## indium phosphide (space group F4̄3m, #216), periodically ordered alloy containing 1 S_P per 8 P lattice sites, cell formula In₈P₇S, SG F4̄3m, charge 0, shear plane (111), shear direction [112̄], other σij = 0
RPBE results
τ_true at shear strain γ = 1.4%: 0.26 GPa
τ_true at shear strain γ = 3.5%: 0.63 GPa
τ_true at shear strain γ = 7%: 1.19 GPa
τ_true at shear strain γ = 10.5%: 1.66 GPa
τ_true at shear strain γ = 14%: 2.01 GPa
τ_true at shear strain γ = 17.5%: 2.27 GPa

## a-Al₂O₃ (7.2 OH/nm²), reaction BCl3 → BCl2* + Cl*, surface cell area 1.11 nm², p = 10 Pa
transition-state theory on rev-vdW-DF2//r2SCAN+rVV10 results
remark: this method missed its lab check on sticking probabilities; includes a surface proton's move; one patch of a glass that a learned potential made; other bonds change too; the product can fall back, so it assumes a further step that takes 1 s; the slab has a lower form
log10 of the net rate per site in s⁻¹ at 150 °C, for this reaction in the absence of competing ones: -3.5
log10 of the net rate per site in s⁻¹ at 250 °C, for this reaction in the absence of competing ones: -2.8
log10 of the net rate per site in s⁻¹ at 350 °C, for this reaction in the absence of competing ones: -3.6
log10 of the net rate per site in s⁻¹ at 450 °C, for this reaction in the absence of competing ones: -4.9

## SiO2 on Si(001) (model 3), added O atom (bonded to 1 H at 0.97 Å and 1 Si at 1.64 Å with an angle of 119°; 0.1 Å into the amorphous SiO2 from the interface) at a Si dangling bond (backed by three Si, a centre of the Pb family) with added OH (charge 0; 0.3 Å into the Si from the interface) in a stack
HSE06 ΔSCF results
remark: atoms' shifts narrowly missed their lab check; one small model of the interface; includes a wider rearrangement of the stack; atoms move off their sites
O 1s CLS vs. mean BE inside defect-free a-SiO₂: -1.37 eV

## ZnS(110) (B3 structure) with a partially dissociated H₂S layer (1:1 with surface Zn, one-third present as SH + H), band of the torsion of SH2 bonded to Zn (2 modes per cell), 1.2 nm² surface cell
PBEsol results
remark: not checked against measurements; rough, from few k-points
in-plane IR intensity per cell (x + y): 210 km/mol

## clean Cu(111), full inhibitor layer of trimethylamine (bound by NMe3 → C3H8N* + ½ H2), 1.48 nm² slab cell, inhibitor loading 2.7 molecules/nm²
r2SCAN+rVV10 results
remark: the full layer is unfavourable at 200 °C and 100 Pa; this layer may not form
maximum gap diameter in the layer after loss of its most weakly bound molecule: 5.8 Å
fractional coverage based on van der Waals radii: 0.75
D_max of the openings in the layer: 2.1 Å
mean vertical distance from the surface to the molecules' topmost atoms: 4.0 Å

## zirconium silicate (space group I4₁/amd, #141), interstitial Ar atom (Arᵢ)
G₀W₀@r2SCAN + r2SCAN relaxation energies results
remark: the carriers may be the host's own; a lower state may be missing; the guest may have taken a host atom's site; the host's gap may be too narrow; the carriers probably lie mostly on the host's atoms; not converged with the cell's size; not checked against measurements
(0/2+) transition level above the valence band: 1.85 eV

## clean surface of InGaZnO₄ in the amorphous phase, surface Zn atom (bonded to 3 O, and to N of the adsorbate; 1.6 Å below the adsorbate-free surface's top heavy atom) beside reacted Ti(NMe2)4 (split into C6H18N3Ti (on O and Zn) and C2H6N (on Ga)), coverage = 0.86/nm2
r2SCAN+rVV10 results
remark: one small patch, and a learned potential made the glass; other products may be lower
shortest Zn–O bond length: 1.93 Å
max. Zn-O bond distance: 2.02 Å
Zn–N bond length to the adsorbate: 2.07 Å

## BN (space group F-43m), interstitial H, charge -1, no free-carrier scattering, 1e20 defects/cm³
r2SCAN + T-matrix and Boltzmann transport results
remark: this method missed its lab check on dopants that give free carriers; the defect's scattering is probably a little low
κ_lat at 300 K with defect-induced IFC changes alone (defect mass set to zero): 426 W/(m·K)